Formula, Space group, Functional, Hill-averaged shear modulus GH [GPa], Young's modulus E in the Hill approximation [GPa], Elastic stiffness c11 [GPa], Elastic stiffness c12 [GPa], Elastic stiffness c44 [GPa], VRH Poisson's ratio
cubic SrSnO3, Pm-3m, MACE-MPA-0 (machine-learned potential), 85.52, 213.1, 273.7, 72.70, 76.78, 0.246